[DFT (r2SCAN)] V3Au2 (I4/mmm), neutral Au vacancy, 25-atom cell: density of states within about 0.4 eV of the Fermi energy = 0.802 states/eV per atom
[DFT (PBEsol)] (010)-oriented monoclinic In2B2As3Sb surface (Cm, No. 8), 3.7 Å thick layer: calculated minimum vertical band gap = 1.255 eV
[hybrid DFT (HSE06)] LaNiO6At (P312) (remark: doubtful): calculated largest energy gap near the Fermi level = 1.304 eV
[DFT (r2SCAN)] monoclinic La2Se3 (P21/m, No. 11): mean atomic volume = 30.7 A^3/atom